DFT results

Sc2Ir2B [Amm2]
functional: r2SCAN
calculated band gap: 0.00 eV

triclinic FeSc3O6 [P-1]
functional: r2SCAN+U
calculated band gap: 2.55 eV

orthorhombic SnVO3F [Pnma]
functional: r2SCAN+rVV10
density: 4.46 g/cm³
energy above competing phases: 227 meV/atom
cohesive energy: 5.23 eV/atom

(10-17) calcite-type strontium carbonate surface
functional: r2SCAN
surface energy: 0.53 J/m2

Ca3MoO5 [P21/c]
functional: r2SCAN
formation energy: -2.76 eV/atom

orthorhombic ZnPdScF7 [Pmmm]
functional: r2SCAN
calculated band gap: 1.79 eV

rhombohedral Co3Pd5O8 [R-3m]
functional: r2SCAN
volume: 10.8 Å³/atom

Sc2VN3 [C2/m]
functional: r2SCAN
largest atomic moment: 1.26 μB
magnetisation: 0.00 T
size of the spin polarisation at Fermi level: 0.00 %
lead of parallel spins over the best other order: -73 meV per magnetic atom